First-principles data

When rhombohedral silver copper bromide AgCuBr6 (R-3, #148) is calculated with DFT-LDA, the volume is 24 Å³/atom.

We ran r2SCAN+D3(BJ) on triclinic C11H15CuCl2N2O2 (P1, #1) and found that its volume is 10 Å³/atom.

When monoclinic intermetallic Ag4Au5Zn (P2/m, #10) ([100] axis strained uniaxially by +0.5%) is calculated with GGA-PBEsol, the volume is 17 Å³/atom.

We ran GGA-PBEsol on hexagonal niobium tin oxide Nb3SnO6 (P6322, #182) and found that its volume is 14 Å³/atom.